DFT results

| crystal | space group | system | method | theoretical lowest direct band-gap energy E_dir [eV] |
|---|---|---|---|---|
| InN4Sc2Y | No. 139 | [110] axis strained uniaxially by -2.4% | r²SCAN | 0.977 |
| BeF4Pb | No. 62 | 2 GPa | HSE06@PBE | 6.569 |